{"formula": "amorphous GaZnO_x (Ga/Zn = 5/1)", "case": "Ga atom (neighbours O at 1.88, 1.92, 1.93 and 1.98 Å; H at 1.66 Å; nearest metal Ga at 2.80 Å; 1.66 Å from the defect) at interstitial H (charge -1; as H on metal; nearest metals Ga at 1.7 Å, Ga at 1.9 Å, Ga at 2.7 Å, Ga at 3.3 Å and Ga at 3.4 Å)", "xc": "LAK on r2SCAN geometries", "remark": "such values missed their lab check; a learned potential made the glass; usually not the lowest form at this charge", "⁷¹Ga quadrupole coupling C_Q (eQV_zz/h) [MHz]": -16.7, "asymmetry parameter η of the electric field gradient tensor": 0.29}
{"formula": "Nb", "sg": "Im-3m", "case": "interstitial O at the 1/2⟨111⟩ screw dislocation, Burgers vector 1/2⟨111⟩, line along ⟨111⟩, one defect per 8.5 Å of line", "xc": "r2SCAN on PBEsol geometries", "remark": "this method missed its lab check in other metals", "Eb to the dislocation, positive if attractive [eV]": 0.08}
{"formula": "initially bare GaAs(110), after adsorbing 8.9 HBr per nm²", "case": "1.35 nm² cell", "xc": "r2SCAN+rVV10", "remark": "a rebuilt layer, which a real surface needn't reach", "mean Bader charge of added Br bonded to 1 Ga [e]": -0.53, "mean Br-Ga bond length for added Br bonded to 1 Ga [Å]": 2.324}
{"formula": "GaN(0001) surface with 3/4 ML NH2 and 1/4 ML NH3 atop Ga, after substitution of Cl for 8.6 NH2 per nm²", "case": "A = 1.05 nm² per surface cell", "xc": "r2SCAN+rVV10", "remark": "the polar slab has an unscreened field", "number of severed backbonds in the slab cell": 0}
{"formula": "rutile SnO2", "sg": "P42/mnm", "case": "interstitial Ca, in the lowest form on its migration path", "xc": "DFT-r2SCAN", "remark": "not checked against measurements", "minimum principal component of the elastic dipole tensor, charge state +2, Fermi level at the valence band maximum (positive for expansion) [eV]": 11.2, "middle principal elastic dipole moment at charge +2, Fermi level at VBM (sign convention: positive expands the crystal) [eV]": 18.6, "largest eigenvalue of the defect force-dipole tensor at charge +2, with the Fermi level at the valence band edge (positive when the defect expands the lattice) [eV]": 26.6}
{"formula": "NTa", "sg": "P-6m2", "case": "Au solute, Δμi ≤ 0 and vacancy E_f ≥ 0 as the only bounds on the rich limits, no limits from other compounds", "xc": "optB86b-vdW on r2SCAN geometries", "remark": "the same calculation in r2SCAN missed its lab check; may not be converged with the cell's size; this route is in doubt", "equilibrium activation energy Q for diffusion via N vacancies in the Ta-rich limit, measured from its lowest-energy site [eV]": 8.86, "N-rich equilibrium activation enthalpy of diffusion via V_N, with its most stable site as the zero of energy [eV]": 16.87}
{"formula": "wurtzite AlN", "case": "S–vacancy defect pair (S_N–Va_Al), net magnetization 2 μB (q = 0), 1 μB (q = -1), metastable geometry for q = -1", "xc": "DD-r2SCAN", "remark": "such values missed their lab check", "vertical emission energy for radiative electron capture at charge state 0 [eV]": 3.18, "optical ionization energy (vertical) for electron detrapping from charge -1 [eV]": 4.86, "vertical emission energy for radiative capture of a hole by the defect in charge state -1 [eV]": 1.79, "vertical optical ionization energy, hole to the valence band, initial charge state 0 [eV]": 3.47}
{"formula": "In-Ga-Zn oxide (amorphous, 3:1:2 metal atomic ratio)", "case": "In atom (bonded to 5 O; 3.17 Å from the defect) at interstitial H (charge -1; as a hydroxyl; nearest metals Ga at 2.3 Å, In at 2.6 Å, In at 2.8 Å, In at 2.8 Å and Ga at 3.0 Å)", "xc": "DFT-r2SCAN", "remark": "not checked against measurements; a learned potential made the glass; it may ionize in a larger cell; metals trap two of the electrons, and in HSE06 such forms are almost never as stable as charge +1; without the cell's charged background, about 0.2 eV higher per unit of positive charge; with the core hole its sign may differ", "initial-state chemical shift of the In 1s binding energy from its mean in the defect-free film [eV]": -0.06, "In 1s BE shift (initial state only, same atom, defective minus pristine) [eV]": -0.06}
{"formula": "Nb5B6", "sg": "Cmmm", "case": "with the a axis shorter than b", "xc": "DFT-PBEsol", "remark": "not checked against measurements", "aa component of the squared intraband plasma frequency, (ħω_p,aa)² [eV²]": 27.4, "bb component of the squared intraband plasma frequency, (ħω_p,bb)² [eV²]": 25.6, "ħ²ω_p² (Drude, E ∥ c) [eV²]": 22.6}
{"formula": "monoclinic O2Zr", "case": "Rh replacing Zr, charge +2, spin 3/2, about C1 symmetry, nucleus: O with 1 Rh at 1.91 Å and 2 Zr at 2.11 to 2.19 Å, 1.91 Å from the atom with the most spin, mean of 2 alike", "xc": "DFT-HSE06", "remark": "a lower, rearranged state exists", "¹⁷O Fermi contact term [MHz]": -3.76, "¹⁷O dipolar hyperfine coupling T (A∥ = a_iso + 2T) [MHz]": -6.80, "quadrupolar coupling constant χ of oxygen-17 [MHz]": -6.48, "ηQ": 0.21, "spin-up minus spin-down electron count in the atom's Voronoi cell [electrons]": 0.103, "s-orbital spin population in the atom's PAW sphere [electrons]": 0.002}
{"formula": "4H-SiC", "sg": "P63mc", "case": "S on C's site next to a vacancy of Si, on the hexagonal site of C and the quasi-cubic site of Si, net spin 1 μB at charge -1 and 0 μB at charge -2", "xc": "HISS", "remark": "this method missed its lab check", "double acceptor level (-1/-2) above Ev [eV]": 2.63, "double acceptor level (-1/-2) below Ec [eV]": 1.05}
{"formula": "α-Al2O3", "case": "Hf–vacancy defect pair (Hf_Al–Va_O), charge -1, spin 1, about C1 symmetry, nucleus: Al with 5 O at 1.83 to 2.07 Å, 2.65 Å from the atom with the most spin, mean of 2 alike", "xc": "PBEsol on HSE06 geometries", "remark": "the ground state is unsure", "e²qQ/h of ²⁷Al [MHz]": -8.39, "spin-up minus spin-down electron count in the atom's Voronoi cell [electrons]": 0.191}
{"formula": "anatase TiO2", "sg": "I41/amd", "case": "vanadium (V, which isn't a vacancy) on Ti's site, charge -1, spin 1, about C2v symmetry, nucleus: O with 3 Ti at 1.90 to 2.01 Å, 4.28 Å from the atom with the most spin, mean of 2 alike", "xc": "r2SCAN on HSE06 geometries", "remark": "in a test radical the isotropic part was over 25% off the all-electron value", "¹⁷O Fermi contact term [MHz]": -0.73, "¹⁷O dipolar hyperfine coupling T (A∥ = a_iso + 2T) [MHz]": 0.10}
{"formula": "Al(CH3)Cl on the Al/Rh-terminated (110) surface of RhAl at an initial Al(CH3) coverage of 5.9 nm⁻²", "case": "lateral cell area: 1.01 nm²", "xc": "optB88-vdW//rev-vdW-DF2", "remark": "the same calculation in rev-vdW-DF2 missed its lab check on clean surfaces", "E_f (vs. Al(s), CH4(g), HCl(g), H2(g)) [eV]": -2.05, "ΔΔE_ads vs. clean surface (positive = weaker binding) [eV]": 0.29}
{"formula": "B2Zr", "sg": "P6/mmm", "case": "Ca solute, Δμi ≤ 0 and vacancy E_f ≥ 0 as the only bounds on the rich limits, no limits from other compounds", "xc": "RPBE on r2SCAN geometries", "remark": "the same calculation in r2SCAN missed its lab check; may not be converged with the cell's size; this route is in doubt", "Zr-rich equilibrium activation enthalpy of diffusion via V_Zr, with its most stable site as the zero of energy [eV]": 10.84, "equilibrium activation energy Q for diffusion via Zr vacancies in the B-rich limit, measured from its lowest-energy site [eV]": 7.85}
{"formula": "amorphous SiO2 with an areal OH density of 4.1 groups/nm²", "case": "reaction O-H* + O-SnBr3* → (O)2SnBr2* + HBr (later ligand exchange; following O-H* + SnBr4 → O-SnBr3* + HBr; the grafted Sn is bonded to one O of the surface), lateral cell area of 1.45 nm²", "xc": "transition-state theory on ωB97M-V//r2SCAN+rVV10", "remark": "r2SCAN+rVV10 missed its lab check on barriers; one patch of a glass that a learned potential made", "decadic logarithm of the kinetic constant for passing over the barrier, k in s⁻¹, at 100 °C": -4.1, "decadic logarithm of the kinetic constant for passing over the barrier, k in s⁻¹, at 200 °C": -0.7, "decadic logarithm of the kinetic constant for passing over the barrier, k in s⁻¹, at 300 °C": 1.6, "decadic logarithm of the kinetic constant for passing over the barrier, k in s⁻¹, at 400 °C": 3.2}